{"formula": "BaIrO4 (barium iridium oxide)", "sg": "P-1, No. 2", "case": "neutral O-site vacancy, O-rich chemical potentials", "xc": "r²SCAN", "E_f [eV]": 1.55}
{"formula": "chrysoberyl (BeAl2O4)", "case": "neutral O-site vacancy, O-rich chemical potentials", "xc": "HSE", "E_f [eV]": 7.16}
{"formula": "ScTiN (scandium titanium nitride)", "sg": "Cmmm, No. 65", "case": "neutral N-site vacancy, N-rich chemical potentials", "xc": "r²SCAN", "E_f [eV]": 4.65}
{"formula": "Ba10CuB5N12", "sg": "P42/mnm", "case": "neutral Ba vacancy, Ba-rich", "xc": "r²SCAN", "E_f [eV]": 2.35}
{"formula": "Lu5Co6Ni5 intermetallic", "sg": "R-3m, No. 166", "case": "neutral Ni-site vacancy, Ni-rich chemical potentials", "xc": "r²SCAN", "E_f [eV]": 2.23}
{"formula": "In6Se7", "sg": "P21/m", "case": "neutral In vacancy, In-rich", "xc": "r²SCAN+rVV10", "E_f [eV]": 0.75}
{"formula": "La2InAlO6 (lanthanum indium aluminum oxide)", "sg": "P21/c, No. 14", "case": "neutral O-site vacancy, O-rich chemical potentials", "xc": "HSE", "E_f [eV]": 4.91}
{"formula": "Al4 Ir4 Nb1 Pt2 Sb2 Ta5", "sg": "C2, No. 5", "case": "neutral Pt-site vacancy, Pt-rich chemical potentials", "xc": "r²SCAN", "E_f [eV]": 5.77}
{"formula": "Sc2CuAu intermetallic", "sg": "Fm-3m, No. 225", "case": "neutral Cu-site vacancy, Cu-rich chemical potentials", "xc": "r²SCAN", "E_f [eV]": 0.84}
{"formula": "ScHf5N4 (scandium hafnium nitride)", "sg": "C2/m, No. 12", "case": "neutral N-site vacancy, N-rich chemical potentials", "xc": "r²SCAN", "E_f [eV]": 4.20}
{"formula": "Ba7 Fe3 Ge1 K1 S16", "sg": "Pm, No. 6", "case": "neutral S-site vacancy, S-rich chemical potentials", "xc": "r²SCAN+rVV10", "E_f [eV]": 0.45}
{"formula": "palmierite-type Sr3V2O8", "case": "neutral O-site vacancy, O-rich chemical potentials", "xc": "r²SCAN", "E_f [eV]": 5.37}
{"formula": "Be3NbN3 (beryllium niobium nitride)", "sg": "P-6m2, No. 187", "case": "neutral N-site vacancy, N-rich chemical potentials", "xc": "r²SCAN", "E_f [eV]": 4.23}
{"formula": "Ca2HfZrO6 (calcium hafnium zirconium oxide)", "sg": "R3, No. 146", "case": "neutral O-site vacancy, O-rich chemical potentials", "xc": "r²SCAN", "E_f [eV]": 7.01}
{"formula": "Al1 Be2 N5 Si2", "sg": "P21, No. 4", "case": "neutral N-site vacancy, N-rich chemical potentials", "xc": "r²SCAN", "E_f [eV]": 5.94}
{"formula": "Zr3CuS (zirconium copper sulfide)", "sg": "Cmcm, No. 63", "case": "neutral Cu-site vacancy, Cu-rich chemical potentials", "xc": "r²SCAN", "E_f [eV]": 1.20}
{"formula": "scheelite ThGeO4", "case": "neutral Ge-site vacancy, Ge-rich chemical potentials", "xc": "r²SCAN", "E_f [eV]": 10.23}
{"formula": "HgMnTe2 (mercury manganese telluride)", "sg": "P-4m2, No. 115", "case": "neutral Hg-site vacancy, Hg-rich chemical potentials", "xc": "r²SCAN+rVV10", "E_f [eV]": 1.95}
{"formula": "Ba2 Ge4 K1 Li1 Te1", "sg": "P-42m, No. 111", "case": "neutral Te-site vacancy, Te-rich chemical potentials", "xc": "r²SCAN+rVV10", "E_f [eV]": 3.43}
{"formula": "Ca3 Mn2 O14 Si4", "sg": "C2/c, No. 15", "case": "neutral O-site vacancy, O-rich chemical potentials", "xc": "r²SCAN+U", "E_f [eV]": 3.29}
{"formula": "Ca3CdS4", "sg": "Pm-3m", "case": "neutral S vacancy, S-rich", "xc": "r²SCAN+rVV10", "E_f [eV]": 3.29}
{"formula": "Al5 As1 O10", "sg": "P2/m, No. 10", "case": "neutral O-site vacancy, O-rich chemical potentials", "xc": "r²SCAN", "E_f [eV]": 1.94}
{"formula": "Al32AsP31", "sg": "Pm", "case": "neutral Al vacancy, Al-rich", "xc": "r²SCAN", "E_f [eV]": 2.62}
{"formula": "Li2FeAlO4", "sg": "I-4", "case": "neutral O vacancy, O-rich", "xc": "r²SCAN+U", "E_f [eV]": 5.87}
{"formula": "Sr8Fe7WO24 (strontium iron tungsten oxide)", "sg": "Pm-3m, No. 221", "case": "neutral O-site vacancy, O-rich chemical potentials", "xc": "r²SCAN+U", "E_f [eV]": 1.35}
{"formula": "KAgMgTe2 (potassium silver magnesium telluride)", "sg": "I-4m2, No. 119", "case": "neutral Te-site vacancy, Te-rich chemical potentials", "xc": "r²SCAN+rVV10", "E_f [eV]": 2.38}
{"formula": "As4 Ca7 Cd4 Te5", "sg": "R-3m, No. 166", "case": "neutral Te-site vacancy, Te-rich chemical potentials", "xc": "r²SCAN+rVV10", "E_f [eV]": 4.52}
{"formula": "IrO3 (iridium oxide)", "sg": "R-3c, No. 167", "case": "neutral O-site vacancy, O-rich chemical potentials", "xc": "r²SCAN", "E_f [eV]": 1.93}
{"formula": "V2W10N13 (vanadium tungsten nitride)", "sg": "I4/mmm, No. 139", "case": "neutral N-site vacancy, N-rich chemical potentials", "xc": "r²SCAN", "E_f [eV]": 1.59}
{"formula": "SrAg2V4O12 (strontium silver vanadium oxide)", "sg": "P4/nbm, No. 125", "case": "neutral Sr-site vacancy, Sr-rich chemical potentials", "xc": "r²SCAN", "E_f [eV]": 10.28}
{"formula": "wolframite-type NiMoO4", "case": "neutral O-site vacancy, O-rich chemical potentials", "xc": "r²SCAN", "E_f [eV]": 4.21}
{"formula": "Ca6Ga2As2Se5", "sg": "R3m", "case": "neutral Se vacancy, Se-rich", "xc": "r²SCAN+rVV10", "E_f [eV]": 5.08}